Formula, Space group, Theory, Calculated VBM–CBM gap [eV]
monoclinic CoInCl₆ (cobalt indium chloride), "C2, monoclinic", HSE06, 3.45
monoclinic Sr₂Pt₂Si (strontium platinum silicide), "C2/c, monoclinic", HSE06, 0.00